Calculated properties

When a free-standing HfO₂ slab (parent phase: monoclinic P21/c, orientation: (001), cation layers: 6) (2×1 cell with bare faces: 2 Nd substituted for Hf, 1 V_O, 53 Å² cell, dopant layer = 2nd cation layer from the surface) is calculated with r²SCAN+rVV10 (remark: not checked against measurements), the solution energy (taking up hexagonal Nd2O3 and giving off monoclinic HfO2) is 0.597 eV per Nd and the change on doping in the vacuum-level step (face near the dopants minus far face) is -1.02 eV.